First-principles data

## tetragonal Zn3Al (I4/mmm), Ge dopant on an Al site, sublattice concentration 1/8
HSE results
substitution energy: 0.37 eV

## trigonal TiV8Mo3 (P3m1), Nb dopant on a vanadium site (site 1 of 4), sublattice concentration 1/24
HSE results
substitution energy: 0.70 eV

## trigonal Pt2In3 (P-3m1)
SCAN results
electronic DOS in a window of about ±0.4 eV centered on the Fermi energy: 0.230 states/eV per atom

## tetragonal K2MnCl4Br2 (I4/mmm), In dopant on a Mn site, sublattice concentration 1/4
OFR2 results
remark: doubtful: it includes the strain energy of another functional's geometry
substitution energy: 0.90 eV

## In3Ga4As7 (P1), neutral Ga-on-In antisite (site 1 of 3), 28-atom cell, from the pure elements
HSE results
remark: doubtful: it includes the strain energy of another functional's geometry
E_form: -0.22 eV

## tetragonal Zr2WSi2 (P4/mbm), (1 0 0) surface plane, slab thickness = 13.3 Å
r²SCAN results
surface energy γ: 2.65 J/m2

## Ca2MgO3 (P-3m1), (11-20) surface, 8.1 Å film
sX-LDA results
remark: doubtful: it includes the strain energy of another functional's geometry
surface energy γ: 1.80 J/m2

## BaPt4Pd8 (C2/m), neutral Pt-on-Pd antisite (14-fold site), 26-atom cell, from the pure elements
r²SCAN results
E_form: 0.16 eV